formula; space group; system; method; total energy per atom referenced to zero strain [meV per atom]; shear stress [GPa]
In3Al2P3Sb2; R3m; +0.75% shear strain between [11-20] and [0001]; PBEsol; 0.117; 0.186